{"formula": "Nb2O5", "sg": "Pmm2", "case": "+4.5% biaxial strain in the (001) plane", "xc": "HSE06@PBE", "computed smallest direct gap [eV]": 3.524, "measured": "unstrained Nb2O5 (orthorhombic, Pbam): band gap 3.5 eV"}
{"formula": "Fe6TeSe5", "sg": "R3", "xc": "r²SCAN", "volume [Å³ per atom]": 18}